rev-vdW-DF2 gives the SiCl4/TiN(100) adsorption system with a bare substrate (coverage 0.86 per nm², intact) (remark: at best metastable, as a reacted form is lower in r2SCAN+rVV10) a shortest bond from adsorbate Si to surface N of 1.74 angstrom.